{"compound": "ruthenium aluminide", "space_group": "Pm-3m, cubic", "system": "stretched along [100] with all other stress components relaxed to a constant 4 GPa hydrostatic pressure, stress and strain in excess of their hydrostatic values", "method": "r2SCAN", "remark": "not checked against measurements", "ideal tensile strength (first maximum of the true stress) [GPa]": 27.9, "critical engineering strain εc at peak tensile stress [%]": 16.4}
{"compound": "aluminum nitride", "space_group": "P63mc, hexagonal", "system": "ordered alloy with Ga substituting for 1 of 8 Al atoms, wurtzite-type, uncharged Al7GaN8 cell in space group P3m1, [0001] tensile loading with all other stresses relaxed to zero", "method": "HSE06 on r²SCAN geometries", "remark": "not checked against measurements; earlier instabilities weren't tested", "ideal tensile strength (ITS) estimate at the critical strain from r2SCAN [GPa]": 41.4}
{"compound": "molybdenum", "space_group": "Im-3m, cubic", "system": "stretched along [111] with all other stress components relaxed to a constant 8 GPa hydrostatic pressure, stress and strain in excess of their hydrostatic values", "method": "r2SCAN", "remark": "not checked against measurements", "ideal tensile strength (first maximum of the true stress) [GPa]": 35.5, "critical engineering strain εc at peak tensile stress [%]": 25}
{"compound": "LiTaO3", "space_group": "R3c", "system": "LiNbO3-type structure, in tension along [2-1-10], other stresses relaxed", "method": "RPBE", "remark": "the same calculation in r2SCAN missed its lab check", "ideal tensile strength (first maximum of the true stress) [GPa]": 7.56}